DFT results

Within r2SCAN, NbTaSi in Fmmm is found to have a shear modulus of elasticity of 116 GPa and a Young's modulus (Y) of 296 GPa.
Ag2Pd2Ru5Zr4Hf2 in I4/mmm was studied in r2SCAN, where its shear modulus of elasticity equals 75 GPa and its Young's modulus (Y) equals 196 GPa.
Hf3BO in Pnma was studied in r2SCAN, where its V/N equals 14.3 Å3/atom.
Ba4CoTa3O12 in Im-3m was studied in r2SCAN, where its maximum atomic magnetic moment μ_max equals 2.23 μ_B, its Js equals 0.00 T and its magnetic energy difference ΔE = E_other − EFM (lowest-energy other order) equals -22.8 meV per magnetic atom.
Bi4S3F6 in I-43d was studied in r2SCAN, where its V/N equals 20.7 Å3/atom.
Ga8In3GdF36 in P3 was studied in r2SCAN (remark: the magnetic order is undecided), where its total magnetic moment per atom equals 0.15 μ_B/atom.
Ta48Ge15S in P1 was studied in r2SCAN, where its shear modulus of elasticity equals 82 GPa and its Young's modulus (Y) equals 219 GPa.
Within HSE06, KBa5PoB3O9 in P6_3mc is found to have a total magnetic moment per atom of 0.00 μ_B/atom.